Simulation summary

Zr4PtZn (space group C2/m), (100) surface, 5.4 Å film; DFT (LDA) (remark: doubtful: it includes the strain energy of another functional's geometry); surface energy: 2.43 J/m²
InGaSbAs (space group P3m1, #156), (11-20) surface plane, 8.6-Å-thick slab; PET-MAD-S 1.6 (machine-learned potential); surface energy: 0.34 J/m²
ZrTa2 (space group I4/mmm, #139), (100) surface plane, 6.7-Å-thick slab; PET-MAD-S 1.6 (machine-learned potential); surface energy: 2.27 J/m²
rock-salt AlN, (001) surface plane, 14.2-Å-thick slab; MEAM (force field); surface energy: 1.58 J/m²
RuRh (space group P-6m2, #187), (11-20) surface plane, 6.7-Å-thick slab; RPBE (remark: doubtful: it includes the strain energy of another functional's geometry); surface energy: 2.61 J/m²
bcc Fe, (111) surface plane, 7.2-Å-thick slab; PET-OMat-S (machine-learned potential); surface energy: 2.77 J/m² [lab value: Fe (bcc, Im-3m): mean surface energy = 2.1 J/m²]
ZrSiC2 (space group P3m1), (11-20) surface, 6.6 Å film; DFT (LDA) (remark: doubtful: it includes the strain energy of another functional's geometry); surface energy: 1.56 J/m²
Sr2TiSnO6 (space group I4/m, #87), (100) surface plane, 8.4-Å-thick slab; DFT-PBEsol; surface energy: 1.15 J/m²
V2CP MAX phase (space group P63/mmc), (11-20) surface, 6.1 Å film; WC (remark: doubtful: it includes the strain energy of another functional's geometry); surface energy: 2.93 J/m²
ScCu2InO4 (space group C2/m, #12), (010) surface plane, 6.5-Å-thick slab; DFT-PBEsol; surface energy: 0.98 J/m²
AlInO3 (space group R3c, #161), (11-20) surface plane, 5.2-Å-thick slab; WC (remark: doubtful: it includes the strain energy of another functional's geometry); surface energy: 1.38 J/m²
CaMnFeP2 (space group I-4m2, #119), (100) surface plane, 5.7-Å-thick slab; PET-OMat-S (machine-learned potential); surface energy: 1.58 J/m²
AlBN2 (space group P3m1, #156), (11-20) surface plane, 8.6-Å-thick slab; vdW-DF (remark: doubtful: it includes the strain energy of another functional's geometry); surface energy: 1.17 J/m²
fluorite-type LaH2, (111) surface plane, 9.7-Å-thick slab; DFT-PBEsol; surface energy: 0.70 J/m²
rock-salt NaBr (space group Fm-3m), (001) surface, 9.1 Å film; DFT-r2SCAN (remark: doubtful: it includes the strain energy of another functional's geometry); surface energy: 0.17 J/m² [lab value: surface energy = 0.178 J/m² ((001) face, extrapolated to 0 K, cleavage or contact angle)]
antifluorite Li2Te (space group Fm-3m, #225), (111) surface plane, 3.7-Å-thick slab; DFT-PBEsol; surface energy: 0.29 J/m²
CuPt-ordered In0.5Ga0.5P (space group R3m, #160), (11-20) surface plane, 6.0-Å-thick slab; CHGNet 0.3.0 (machine-learned potential); surface energy: 0.29 J/m²
Ga5P4As (space group Cm), (010) surface, 3.9 Å film; DFT-PBEsol; surface energy: 0.67 J/m²
Ge3C (space group P-6m2, #187), (11-20) surface plane, 3.6-Å-thick slab; DFT-r2SCAN (remark: doubtful: it includes the strain energy of another functional's geometry); surface energy: 0.28 J/m²
CsAuBr3 perovskite (space group I4/mmm), (100) surface, 7.9 Å film; DFT-PBE; surface energy: 0.08 J/m²
YSc2InAlN5 (space group Imm2, #44), (010) surface plane, 9.2-Å-thick slab; DFT-r2SCAN; surface energy: 1.01 J/m²
ordered PtGe0.5Si0.5 (space group Pmma, #51), (100) surface plane, 7.4-Å-thick slab; SevenNet-l3i5 (machine-learned potential); surface energy: 0.67 J/m²
MgZr3 (space group Pm-3m, #221), (111) surface plane, 7.7-Å-thick slab; PW91 (remark: doubtful: it includes the strain energy of another functional's geometry); surface energy: 1.52 J/m²
β-tin-type InSb, (100) surface plane, 14.5-Å-thick slab; DFT-PBEsol; surface energy: 0.49 J/m²
GaAl4PSb4 (space group R3m, #160), (11-20) surface plane, 4.3-Å-thick slab; DFT-PBE (remark: doubtful: it includes the strain energy of another functional's geometry); surface energy: 0.45 J/m²
chalcopyrite AgGaS2 (space group I-42d), (110) surface, 4.1 Å film; DFT-PBEsol (remark: doubtful: it includes the strain energy of another functional's geometry); surface energy: 0.37 J/m²
CeRh2P2 (space group P4/nmm, #129), (100) surface plane, 4.1-Å-thick slab; DFT-PBEsol; surface energy: 1.48 J/m²
GeSiCSn (space group R3m), (11-20) surface, 7.5 Å film; DFT-PBE (remark: doubtful: it includes the strain energy of another functional's geometry); surface energy: 1.05 J/m²
Ti2CN (space group P4/mmm, #123), (110) surface plane, 8.5-Å-thick slab; DFT (LDA) (remark: doubtful: it includes the strain energy of another functional's geometry); surface energy: 1.84 J/m²
CsRbFCl (space group P4mm, #99), (110) surface plane, 9.5-Å-thick slab; SevenNet-l3i5+D3(BJ) (machine-learned potential); surface energy: 0.18 J/m²
CaCuP (space group P6_3/mmc, #194), (11-20) surface plane, 6.0-Å-thick slab; PET-MAD-S 1.6 (machine-learned potential); surface energy: 1.32 J/m²
IrCuAl2 (space group P4/mmm, #123), (110) surface plane, 10.5-Å-thick slab; PET-MAD-S 1.6 (machine-learned potential); surface energy: 1.66 J/m²